Crystal & Space group & Method & Theoretical smallest direct gap [eV] \\
\hline
Ge2HfO8Ti & Imm2, orthorhombic & HSE12 & 3.970 \\